DFT results

compound; space group; case; method; theoretical highest occupied to lowest unoccupied eigenvalue gap [eV]
KHgAs; P6_3/mmc; neutral interstitial H (H_{i}), 24-atom host supercell; GGA-PBEsol; 0.000